Simulation summary

| Crystal | Symmetry | Case | Method | Remark | Result |
|---|---|---|---|---|---|
| low-density amorphous InGaZnO$_{4}$ (5.53 g/cm³) | - | O atom (bonded to 1 In, 1 Ga and 1 Zn; to 1 In, 1 Ga and 2 Zn without the defect; 3.09 Å from the defect) at an O vacancy (charge +2; the missing O was bonded to 2 In, 1 Ga and 1 Zn; nearest metals Ga at 2.2 Å, In at 2.3 Å, In at 2.6 Å, Zn at 3.7 Å and Zn at 3.7 Å) | DFT-r2SCAN | such values missed their lab check; a learned potential made the glass; includes a lasting rearrangement of the glass | ¹⁷O C_Q 4.86 MHz; electric-field-gradient (EFG) asymmetry η 0.81 |
| wurtzite GaN | P6$_{3}$mc | chromium-for-gallium substitution | DD-RSH-CAM | this method missed its lab check on levels | luminescence band width at 300 K for capture of a hole by the defect with charge 0 0.60 eV |